{"formula": "Cs2Sn(NH2)6", "sg": "#147", "xc": "HSE06", "theoretical least direct gap [eV]": 4.25, "theoretical band gap with spin-orbit coupling [eV]": 4.22, "theoretical least direct gap with spin-orbit coupling [eV]": 4.22}
{"formula": "Ga2TeSe4", "sg": "#87", "xc": "r²SCAN + SOC", "valence spin splitting [meV]": 0.00, "valence spin splitting coefficient α [eV Å]": 0.00, "conduction spin splitting [meV]": 0.00, "conduction spin splitting coefficient α [eV Å]": 0.00}
{"formula": "SrAg4In4", "sg": "I4/m", "xc": "r2SCAN", "interband ε2 (3 eV)": 8.2, "interband ε2 (5 eV)": 2.9}
{"formula": "Ca2Au4AlSi3", "sg": "#115", "xc": "r2SCAN", "plasma frequency [eV]": 5.58, "rms Fermi velocity [×10⁵ m/s]": 7.98, "resistivity times mean free path [×10⁻¹⁶ Ω m²]": 13.2, "lowest plasma frequency [eV]": 5.56, "highest plasma frequency [eV]": 5.58, "resistivity times mean free path along best axis [×10⁻¹⁶ Ω m²]": 12.9}